Relaxed structures from a DFT study of Cu(CH3NC(CH3)NCH2) adsorbed on Al/Cu-terminated η2-CuAl(001) (axes b < c < a)

They can include metastable forms and reference structures, such as a clean host or a free molecule. Learned potentials proposed many of the starting structures, and made any amorphous part.

A slab (Al60C4Cu56H8N2), relaxed in rev-vdW-DF2 with the first 80 atoms held:
130
Lattice="11.861 0 0 -5.7262 10.3872 0 0 0 30" pbc="T T F"
Al 3.222 1.439 6
Cu 5.719 1.651 6.026
Al -0.295 3.516 6
Cu 2.202 3.728 6.026
Al 8.048 5.594 6
Cu -1.315 5.806 6.026
Al 4.531 7.671 6
Cu 7.028 7.883 6.026
Al 1.013 9.749 6
Cu 3.511 9.961 6.026
Al 8.217 1.863 6.053
Al 4.699 3.94 6.053
Al 1.182 6.018 6.053
Al -2.335 8.095 6.053
Al 6.008 10.173 6.053
Cu 1.074 1.818 7.314
Cu 9.417 3.895 7.314
Cu 5.9 5.973 7.314
Cu 2.382 8.05 7.314
Cu -1.135 10.128 7.314
Cu 10.333 1.429 7.399
Cu 6.815 3.507 7.399
Cu 3.298 5.584 7.399
Cu -0.219 7.662 7.399
Cu -3.737 9.739 7.399
Al 5.745 1.694 8.638
Al 2.228 3.772 8.638
Al -1.29 5.849 8.638
Al 7.054 7.926 8.638
Al 3.536 10.004 8.638
Al 2.954 0.985 8.86
Al -0.563 3.063 8.86
Al 7.78 5.14 8.86
Al 4.263 7.217 8.86
Al 0.745 9.295 8.86
Al 0.163 0.276 9.083
Al 8.507 2.353 9.083
Al 4.989 4.431 9.083
Al 1.472 6.508 9.083
Al -2.046 8.586 9.083
Cu 7.436 0.541 10.321
Cu 3.919 2.618 10.321
Cu 0.401 4.696 10.321
Cu -3.116 6.773 10.321
Cu 5.227 8.851 10.321
Cu 4.834 0.152 10.406
Cu 1.317 2.229 10.406
Cu -2.201 4.307 10.406
Cu 6.143 6.384 10.406
Cu 2.625 8.462 10.406
Al 9.552 0.107 11.668
Cu 0.189 0.319 11.694
Al 2.686 0.531 11.72
Al 6.035 2.185 11.668
Cu 8.532 2.397 11.694
Al -0.832 2.608 11.72
Al 2.517 4.262 11.668
Cu 5.015 4.474 11.694
Al 7.512 4.686 11.72
Al -1 6.34 11.668
Cu 1.497 6.551 11.694
Al 3.995 6.763 11.72
Al -4.518 8.417 11.668
Cu -2.02 8.629 11.694
Al 0.477 8.841 11.72
Cu 7.404 0.486 12.982
Cu 3.886 2.564 12.982
Cu 0.369 4.641 12.982
Cu -3.148 6.718 12.982
Cu 5.195 8.796 12.982
Cu 4.802 0.097 13.067
Cu 1.284 2.175 13.067
Cu -2.233 4.252 13.067
Cu 6.111 6.33 13.067
Cu 2.593 8.407 13.067
Al 0.214 0.362 14.305
Al 8.557 2.44 14.305
Al 5.04 4.517 14.305
Al 1.523 6.595 14.305
Al -1.995 8.672 14.305
Al 2.276 3.846 14.521
Al -1.252 5.927 14.529
Al 7.087 8.001 14.534
Al 5.755 1.728 14.59
Al 3.57 10.018 14.58
Al 2.946 1.042 14.721
Al 7.82 5.196 14.747
Al 4.313 7.247 14.747
Al 0.76 9.307 14.704
Al -0.518 3.135 14.783
Cu 10.21 1.342 15.987
Cu 6.79 3.362 16.017
Cu 7.676 0.936 16.076
Cu 3.193 5.467 16.07
Cu -0.307 7.524 16.071
Cu -3.795 9.595 16.053
Cu 4.211 3.074 16.153
Cu 0.636 5.127 16.209
Cu -2.855 7.199 16.196
Cu 5.472 9.344 16.254
Al 0.683 1.05 17.039
Al 5.423 5.169 17.045
Al 1.897 7.278 17.133
Al -1.586 9.361 17.114
Cu 3.109 1.177 17.205
Cu 4.342 7.41 17.242
Cu 0.827 9.478 17.188
Cu -0.489 3.225 17.349
Al 2.046 3.421 17.318
Cu 7.872 5.234 17.268
Al -1.578 5.386 17.296
Al 6.827 7.532 17.296
Al 3.29 9.716 17.543
Al 5.597 1.456 17.559
Al 8.717 2.817 17.618
Cu 10.594 1.246 18.427
N 7.796 1.891 19.212
H 6.313 3.38 19.217
C 6.386 2.284 19.275
N 9.326 0.136 19.436
C 8.167 0.791 19.837
H 5.201 9.28 19.967
H 5.882 1.951 20.191
H 0.674 10.093 20.339
C 4.23 9.579 20.383
H 3.639 8.658 20.519
C 7.275 0.142 20.855
H 2.054 9.724 21.395
H 4.402 10.054 21.361
H 6.9 0.875 21.582

A slab (Al60C4Cu56H8N2), relaxed in rev-vdW-DF2 with the first 80 atoms held:
130
Lattice="11.861 0 0 -5.7262 10.3872 0 0 0 30" pbc="T T F"
Al 3.222 1.439 6
Cu 5.719 1.651 6.026
Al -0.295 3.516 6
Cu 2.202 3.728 6.026
Al 8.048 5.594 6
Cu -1.315 5.806 6.026
Al 4.531 7.671 6
Cu 7.028 7.883 6.026
Al 1.013 9.749 6
Cu 3.511 9.961 6.026
Al 8.217 1.863 6.053
Al 4.699 3.94 6.053
Al 1.182 6.018 6.053
Al -2.335 8.095 6.053
Al 6.008 10.173 6.053
Cu 1.074 1.818 7.314
Cu 9.417 3.895 7.314
Cu 5.9 5.973 7.314
Cu 2.382 8.05 7.314
Cu -1.135 10.128 7.314
Cu 10.333 1.429 7.399
Cu 6.815 3.507 7.399
Cu 3.298 5.584 7.399
Cu -0.219 7.662 7.399
Cu -3.737 9.739 7.399
Al 5.745 1.694 8.638
Al 2.228 3.772 8.638
Al -1.29 5.849 8.638
Al 7.054 7.926 8.638
Al 3.536 10.004 8.638
Al 2.954 0.985 8.86
Al -0.563 3.063 8.86
Al 7.78 5.14 8.86
Al 4.263 7.217 8.86
Al 0.745 9.295 8.86
Al 0.163 0.276 9.083
Al 8.507 2.353 9.083
Al 4.989 4.431 9.083
Al 1.472 6.508 9.083
Al -2.046 8.586 9.083
Cu 7.436 0.541 10.321
Cu 3.919 2.618 10.321
Cu 0.401 4.696 10.321
Cu -3.116 6.773 10.321
Cu 5.227 8.851 10.321
Cu 4.834 0.152 10.406
Cu 1.317 2.229 10.406
Cu -2.201 4.307 10.406
Cu 6.143 6.384 10.406
Cu 2.625 8.462 10.406
Al 9.552 0.107 11.668
Cu 0.189 0.319 11.694
Al 2.686 0.531 11.72
Al 6.035 2.185 11.668
Cu 8.532 2.397 11.694
Al -0.832 2.608 11.72
Al 2.517 4.262 11.668
Cu 5.015 4.474 11.694
Al 7.512 4.686 11.72
Al -1 6.34 11.668
Cu 1.497 6.551 11.694
Al 3.995 6.763 11.72
Al -4.518 8.417 11.668
Cu -2.02 8.629 11.694
Al 0.477 8.841 11.72
Cu 7.404 0.486 12.982
Cu 3.886 2.564 12.982
Cu 0.369 4.641 12.982
Cu -3.148 6.718 12.982
Cu 5.195 8.796 12.982
Cu 4.802 0.097 13.067
Cu 1.284 2.175 13.067
Cu -2.233 4.252 13.067
Cu 6.111 6.33 13.067
Cu 2.593 8.407 13.067
Al 0.214 0.362 14.305
Al 8.557 2.44 14.305
Al 5.04 4.517 14.305
Al 1.523 6.595 14.305
Al -1.995 8.672 14.305
Al 5.787 1.764 14.533
Al 7.095 7.995 14.524
Al 3.576 10.075 14.529
Al 2.267 3.801 14.56
Al -1.288 5.883 14.588
Al -0.529 3.077 14.724
Al 7.771 5.199 14.733
Al 0.78 9.35 14.736
Al 2.992 1.026 14.754
Al 4.302 7.283 14.77
Cu 3.182 5.49 16.012
Cu -0.258 7.523 16.006
Cu 10.242 1.288 16.073
Cu 6.751 3.367 16.063
Cu 0.633 5.104 16.069
Cu -3.833 9.604 16.064
Cu 7.703 0.979 16.189
Cu 4.176 3.076 16.216
Cu -2.836 7.212 16.155
Cu 5.46 9.269 16.194
Al 0.585 1.015 17.105
Al 8.974 3.134 17.119
Al 5.465 5.159 17.095
Al -1.62 9.29 17.085
Cu 3.042 1.141 17.247
Cu -0.468 3.234 17.209
Cu 7.926 5.322 17.23
Cu 0.821 9.427 17.235
Al 5.522 1.299 17.307
Cu 4.311 7.356 17.318
Al 6.844 7.547 17.308
Al 3.239 9.528 17.275
Al 1.986 3.432 17.399
Al -1.402 5.613 17.574
Al 1.645 7.036 17.609
Cu 3.371 5.293 18.418
C -0.648 6.404 19.3
N 0.822 6.466 19.274
H -1.098 7.405 19.451
H -0.996 5.754 20.119
N 2.749 5.598 20.201
C 1.514 6.058 20.36
H 4.556 4.924 20.999
C 3.583 5.288 21.354
C 0.895 6.122 21.732
H 0.032 6.795 21.747
H 3.14 4.499 21.987
H 3.77 6.174 21.987
H 0.563 5.125 22.067
H 1.633 6.478 22.463

A slab (Al60C4Cu56H8N2), relaxed in rev-vdW-DF2 with the first 80 atoms held:
130
Lattice="11.861 0 0 -5.7262 10.3872 0 0 0 30" pbc="T T F"
Al 3.222 1.439 6
Cu 5.719 1.651 6.026
Al -0.295 3.516 6
Cu 2.202 3.728 6.026
Al 8.048 5.594 6
Cu -1.315 5.806 6.026
Al 4.531 7.671 6
Cu 7.028 7.883 6.026
Al 1.013 9.749 6
Cu 3.511 9.961 6.026
Al 8.217 1.863 6.053
Al 4.699 3.94 6.053
Al 1.182 6.018 6.053
Al -2.335 8.095 6.053
Al 6.008 10.173 6.053
Cu 1.074 1.818 7.314
Cu 9.417 3.895 7.314
Cu 5.9 5.973 7.314
Cu 2.382 8.05 7.314
Cu -1.135 10.128 7.314
Cu 10.333 1.429 7.399
Cu 6.815 3.507 7.399
Cu 3.298 5.584 7.399
Cu -0.219 7.662 7.399
Cu -3.737 9.739 7.399
Al 5.745 1.694 8.638
Al 2.228 3.772 8.638
Al -1.29 5.849 8.638
Al 7.054 7.926 8.638
Al 3.536 10.004 8.638
Al 2.954 0.985 8.86
Al -0.563 3.063 8.86
Al 7.78 5.14 8.86
Al 4.263 7.217 8.86
Al 0.745 9.295 8.86
Al 0.163 0.276 9.083
Al 8.507 2.353 9.083
Al 4.989 4.431 9.083
Al 1.472 6.508 9.083
Al -2.046 8.586 9.083
Cu 7.436 0.541 10.321
Cu 3.919 2.618 10.321
Cu 0.401 4.696 10.321
Cu -3.116 6.773 10.321
Cu 5.227 8.851 10.321
Cu 4.834 0.152 10.406
Cu 1.317 2.229 10.406
Cu -2.201 4.307 10.406
Cu 6.143 6.384 10.406
Cu 2.625 8.462 10.406
Al 9.552 0.107 11.668
Cu 0.189 0.319 11.694
Al 2.686 0.531 11.72
Al 6.035 2.185 11.668
Cu 8.532 2.397 11.694
Al -0.832 2.608 11.72
Al 2.517 4.262 11.668
Cu 5.015 4.474 11.694
Al 7.512 4.686 11.72
Al -1 6.34 11.668
Cu 1.497 6.551 11.694
Al 3.995 6.763 11.72
Al -4.518 8.417 11.668
Cu -2.02 8.629 11.694
Al 0.477 8.841 11.72
Cu 7.404 0.486 12.982
Cu 3.886 2.564 12.982
Cu 0.369 4.641 12.982
Cu -3.148 6.718 12.982
Cu 5.195 8.796 12.982
Cu 4.802 0.097 13.067
Cu 1.284 2.175 13.067
Cu -2.233 4.252 13.067
Cu 6.111 6.33 13.067
Cu 2.593 8.407 13.067
Al 0.214 0.362 14.305
Al 8.557 2.44 14.305
Al 5.04 4.517 14.305
Al 1.523 6.595 14.305
Al -1.995 8.672 14.305
Al 5.784 1.766 14.529
Al 2.269 3.841 14.533
Al 3.578 10.073 14.524
Al -1.251 5.878 14.56
Al 7.055 7.961 14.588
Al 2.989 1.04 14.736
Al 7.815 5.154 14.724
Al 4.253 7.277 14.733
Al -0.526 3.103 14.754
Al 0.784 9.36 14.769
Cu -0.336 7.568 16.012
Cu -3.775 9.601 16.006
Cu 10.236 1.295 16.064
Cu 6.724 3.365 16.073
Cu 3.234 5.444 16.063
Cu -2.885 7.181 16.069
Cu 7.668 0.96 16.194
Cu 4.186 3.057 16.189
Cu 0.659 5.153 16.216
Cu 5.507 9.289 16.155
Al 0.589 0.981 17.084
Al 8.929 3.093 17.105
Al 5.456 5.211 17.119
Al 1.947 7.237 17.095
Cu 3.03 1.118 17.235
Cu -0.476 3.219 17.247
Cu 7.875 5.312 17.209
Cu 4.409 7.4 17.23
Al 5.448 1.218 17.275
Al 2.005 3.377 17.307
Cu 0.794 9.434 17.318
Al 3.326 9.624 17.308
Al -1.531 5.509 17.399
Al 6.942 7.691 17.574
Al -1.873 9.113 17.609
Cu -0.146 7.371 18.418
C -4.166 8.483 19.299
N -2.696 8.544 19.274
H -4.615 9.486 19.448
H 7.345 7.836 20.119
N -0.77 7.675 20.201
C -2.005 8.133 20.36
H 1.04 7.007 20.998
C 0.064 7.36 21.353
C -2.629 8.189 21.73
H -3.477 8.882 21.75
H -0.374 6.56 21.977
H -2.987 7.195 22.045
H 0.242 8.24 21.995
H -1.888 8.515 22.471
